Computed values

When Ru2IrNi [Pmm2] (uniaxially strained by +0.5% along [100]) is calculated with DFT (PBEsol), the longest center-to-vertex distance in the Ir coordination polyhedron is 2.705 Å and the mean strain normal to the load axis is -0.122 %. When cubic double perovskite Sr2ZnMoO6 (under 5 GPa pressure) is calculated with PET-MAD-S 1.6 (machine-learned potential), the lowest zone-center optical phonon frequency (negative if imaginary) is -141.2 cm^-1. When ScNi6C2Te2 [Pm] is calculated with DFT (r2SCAN), the density of electronic states g(E) within roughly 0.4 eV on either side of the Fermi level is 0.524 states/eV per atom. When In3AlAs3Bi [Amm2] is calculated with DFT (PBEsol), the calculated band-gap energy is 0.00 eV.